Computed values

We ran r2SCAN+rVV10 on Y2ScTe (Amm2, orthorhombic) and found that its colour CIELAB (L*) is 77, its colour CIELAB (a*) is -3, its colour CIELAB (b*) is 15 and its colour CIELAB (C*) is 15.